Simulation summary

When Bi2Te3-type In2Te3 ([0001] axis strained uniaxially by -2.4%) is calculated with LDA+SOC, the electronic DOS in a window of about ±0.2 eV centered on the Fermi energy is 0.306 states/eV per atom. When CdSnSe2 (P4/mmm) (on the lattice of PbSnSe2) is calculated with SCAN, the electronic DOS in a window of about ±0.2 eV centered on the Fermi energy is 0.167 states/eV per atom and the ⟨vF⟩ is 6.931 10⁵ m/s.